First-principles data

Task: estimate the r²SCAN result for FMg6NSiSn (F-43m, cubic).
Answer: lattice constant a 8.688 Å, density 3.298 g/cm³, mean distance to the nearest neighbour 2.302 Å, shortest distance from Mg to its first shell of neighbours 2.088 Å and longest distance from Mg to its first shell of neighbours 2.256 Å

Q: What does GGA-PBEsol give for MnPt7 (Cmmm, orthorhombic)?
A: The lattice constant a is 5.479 Å, the lattice constant b is 11.08 Å, the lattice constant c is 3.893 Å, the density is 19.96 g/cm³, the mean distance to the nearest neighbour is 2.715 Å and the shortest distance from Pt to its first shell of neighbours is 2.696 Å.

Task: estimate the r²SCAN result for La3Y3P2As4 (C2).
Answer: lattice constant a 7.314 Å, lattice constant b 12.66 Å, lattice constant c 7.313 Å, density 5.440 g/cm³, mean distance to the nearest neighbour 2.940 Å and β of the conventional cell 109.5 °

Task: estimate the r2SCAN+D3(BJ) result for SSe5SnZr2 (Cm, monoclinic) (+1.6% equibiaxial strain in (001)).
Answer: lattice constant a 6.683 Å, lattice constant b 11.51 Å, lattice constant c 6.142 Å, density 5.116 g/cm³, mean distance to the nearest neighbour 2.642 Å and shortest distance from S to its first shell of neighbours 2.539 Å

Q: What does r²SCAN give for Hf2N5NbTi2 (R-3m, rhombohedral) (+2.4% equibiaxial strain in (0001))?
A: The lattice constant a is 3.191 Å, the lattice constant c is 37.26 Å, the density is 9.335 g/cm³, the mean distance to the nearest neighbour is 2.202 Å, the shortest distance from N to its first shell of neighbours is 2.146 Å and the longest distance from N to its first shell of neighbours is 2.272 Å.

Task: estimate the r²SCAN result for CoFe5Ni (Cm, monoclinic) (-4.5% equibiaxial strain in (100)) (remark: doubtful: two programs disagree under PBEsol).
Answer: lattice constant a 9.708 Å and longest distance from Ni to its first shell of neighbours 3.128 Å

Task: estimate the r²SCAN result for Ca2Ag (I4/mcm).
Answer: lattice constant a 7.488 Å, lattice constant c 6.671 Å, density 3.338 g/cm³, mean distance to the nearest neighbour 3.226 Å and shortest distance from Ag to another atom 3.226 Å

Task: estimate the r²SCAN result for Pd6AuCu (P4/mmm) (-1.2% uniaxial strain along [001]).
Answer: lattice constant a 3.925 Å, lattice constant c 7.688 Å, density 12.60 g/cm³, mean distance to the nearest neighbour 2.712 Å, shortest distance from Cu to its first shell of neighbours 2.691 Å and longest distance from Cu to its first shell of neighbours 2.776 Å